r2SCAN meta-GGA predicts that Os migration by the interstitial mechanism in TaSi2 (P6222) has a Bader charge of Os in the lowest-energy configuration of -3.12 e, a magnetic moment of the osmium atom in the minimum-energy configuration of 0 μ_B, a ΔV_rel (ground state) of 23.5 Å³, a d_min(Os-Si) in the lowest-energy configuration of 2.22 Å and a d_min(Os-Ta) in the lowest-energy configuration of 2.73 Å.
r2SCAN meta-GGA predicts that Os migration by the vacancy mechanism in W (Im-3m) (on W's site, paired with a vacancy of W) has a Q_B(Os, TS) from Bader charge analysis of -1.18 e, an Os magnetic moment at the saddle point of 0 μ_B, a saddle-point relaxation volume of -6.5 Å³ and a shortest Os–W separation in the transition-state geometry of 2.66 Å.
r2SCAN meta-GGA predicts that Os diffusing by the vacancy mechanism in ScAl (#221) (starting from Os on Sc's site and a vacancy of Sc, whose lowest pair has Os moved to Al's site) has a Q_B(Os, TS) from Bader charge analysis of -3.81 e, an Os magnetic moment at the saddle point of 0 μ_B, a saddle-point relaxation volume of -16.9 Å³, a shortest Os–Al separation in the transition-state geometry of 2.58 Å and a shortest Os–Sc separation in the transition-state geometry of 2.83 Å.
r2SCAN meta-GGA predicts that Os(Ti) in TiN (#225) has an Os Bader charge of 1.09 e, an Os magnetic moment of 0 μ_B, a trace of the relaxation volume tensor of 0.9 Å³ and a nearest Os–N separation of 2.15 Å.
r2SCAN meta-GGA predicts that Os(C) in ZrC (#225) has an Os Bader charge of -1.56 e, an Os magnetic moment of 0 μ_B, a trace of the relaxation volume tensor of 16.5 Å³, a nearest Os–Zr separation of 2.44 Å and a nearest Os–C separation of 2.97 Å.
r2SCAN meta-GGA predicts that Os(Re) in Re (#194) has an Os Bader charge of -0.49 e, an Os magnetic moment of 0 μ_B, a trace of the relaxation volume tensor of -0.8 Å³ and a nearest Os–Re separation of 2.73 Å.
r2SCAN meta-GGA gives Os(i) in TaN (#189) an Os Bader charge of -1.36 e, an Os magnetic moment of 0 μ_B, a trace of the relaxation volume tensor of 23.2 Å³, a nearest Os–N separation of 2.24 Å and a nearest Os–Ta separation of 2.25 Å.
r2SCAN meta-GGA predicts that Os(Ru) in RuSi (#221) has an Os Bader charge of -1.26 e, an Os magnetic moment of 0 μ_B, a trace of the relaxation volume tensor of 0.6 Å³, a nearest Os–Si separation of 2.53 Å and a nearest Os–Ru separation of 2.92 Å.